Computed values

Crystal, Case, Theory, Remark, Result
unsupported 2-cation-layer (111) slab cleaved from ferroelectric o-Hf0.5Zr0.5O2 (Pca21), "P along c, Hf and Zr ordered on alternate planes, 1×2 in-plane supercell, transfer of 1 O²⁻ per 91 Å² from the negative side to the positive side", HSE06 on r2SCAN+rVV10 geometries, not checked against measurements; it may have no barrier to the lower form; only metastable; the k-mesh can miss a band edge, "EA (bulk band edge, positive polar face) 2.42 eV; bulk-referenced electron affinity (negative polarization face) 1.97 eV"
a free-standing (111) film of 5 cation layers cut from polar orthorhombic (Pca21) ZrO2, "polar axis c, 1×2 cell, with 1 × (OH⁻ added on the positive face and H⁺ added on the negative face) per 92 Å² cell", one-shot HSE06 on r2SCAN+rVV10 orbitals and geometries, not checked against measurements; sensitive to the arrangement of H; the k-mesh can miss a band edge, "EA (bulk band edge, positive polar face) 1.70 eV; bulk-referenced electron affinity (negative polarization face) 2.44 eV"
freestanding (010)-oriented antipolar Pbca HfO2 thin film with a thickness of 4 cation layers, "indexing cell: 10.0 × 5.2 × 5.0 Å, adsorbates: none", r2SCAN+rVV10, not checked against measurements; it may have no barrier to the lower form; only metastable; the k-mesh can miss a band edge, electron affinity measured from the bulk E_C to the mean of the two surface vacuum levels 4.30 eV